Computed values

Task: estimate the DFT (PBEsol) result for the band of the O-H stretch of weakly hydrogen-bonded OH bonded to Si (the lower in wavenumber of 2 such; 2 modes per cell) at the reacting site before the step O-H* + SiMe3(NEt2) → O-SiMe2(NEt2)* + CH4 on hydroxylated α-cristobalite SiO2(101) (single silanols, 4.9 OH/nm²) (1.6 nm² cell).
Answer: bond length averaged over the stretching bonds 0.985 Å